Computed values

## LuSc3Ge4 [Cm]
PBEsol results
N(E) within ~0.4 eV of E_F: 0.495 states/eV per atom
modulus of rigidity (Hill average): 62.34 GPa
VRH-averaged elastic modulus E: 153.9 GPa
frequency of the highest optical mode at Γ in the computed cell: 260.6 cm⁻¹
ScGe–LuGe mixing energy (Cmcm endmembers as reference): 6.963 meV per atom
Hill-averaged Poisson ratio: 0.235

## Hf2W2C3Si [P6_3/mmc], niobium-for-tungsten substitution, 8.33% Nb
PBEsol results
N(E) within ~0.4 eV of E_F: 0.348 states/eV per atom